| formula | space group | system | theory | remark | result |
|---|---|---|---|---|---|
| CuHf3Pd2Zn3 | P-62m, hexagonal | In_{Zn}, dopant: In, 16.7% | GGA-PBEsol | - | DOS near E_F (about ±0.4 eV) 0.566 states/eV per atom |
| TeSe2 | C2 | sheet, 5 layers | LDA | - | ionization potential (IP) 5.26 eV |
| TiTaWMo | F-43m | - | LDA | - | DOS near E_F (about ±0.4 eV) 1.196 states/eV per atom |
| CaO4Y2 | Cmcm, orthorhombic | - | DSH | - | theoretical largest eigenvalue gap in the neighborhood of the Fermi level 6.196 eV; theoretical energy of the lowest unoccupied state relative to the highest occupied state 6.196 eV |
| O4SrTe(001) surface | C2/c, monoclinic | 4.1 Å thick layer | r²SCAN | - | E_vac − E_CBM 3.84 eV |
| C6HfTa5 | P4/mmm, tetragonal | V_{Ta} (q = 0) (site 1 of 3), simulation box of 48 atoms | BEEF-vdW | - | DOS near E_F (about ±0.4 eV) 0.281 states/eV per atom |
| CKN6O2 | P-1, triclinic | - | HSE | - | length of lattice vector a 5.138 Å; lattice parameter b 7.007 Å; c-axis length 8.623 Å; density ρ 2.013 g cm⁻³; average nearest-neighbor distance 1.437 Å; shortest interatomic contact 1.231 Å |
| Mg3HgS4 | Cmmm | As substituting for S (next to 2 Hg and 4 Mg), 1 in 16 | r²SCAN | - | ΔE_sub 2.56 eV |
| Cd3SSe2 | Cc | (010) surface, 12.7 Å film | GGA-PBEsol | - | ionization potential (IP) 5.75 eV |
| MgHg2Zn2Te5 | Imm2 | - | GGA-PBEsol | - | electron effective mass 0.04 m₀ |
| BaCuFSe(100) surface | P4/nmm, tetragonal | 6.2 Å thick layer | GGA-PBEsol | - | specific surface energy 0.52 J/m2 |
| Pd2PtTe6 | P-3m1, trigonal | Br_{Te} (site 2 of 3), 1 in every 24 substituted | r²SCAN | - | DOS near E_F (about ±0.4 eV) 0.438 states/eV per atom |
| AlGa2Pt2(10-10) surface | P-3m1, trigonal | 11.0 Å thick layer | r²SCAN | - | specific surface energy 1.62 J/m2 |
| Al6Sc2Zr(10-10) surface | P6/mmm, hexagonal | 13.3 Å thick layer | SG4 | doubtful: it includes the strain energy of another functional's geometry | specific surface energy 1.47 J/m2 |
| Ni2AgIn3 | Cmmm | Au substituting for Ag, 1 in 6 | r²SCAN | - | DOS near E_F (about ±0.4 eV) 0.440 states/eV per atom |
| S3Ti2 | R-3, rhombohedral | P_{S}, 1 in every 18 substituted | r²SCAN+SOC | doubtful: it includes the strain energy of another functional's geometry | ΔE_sub 1.41 eV |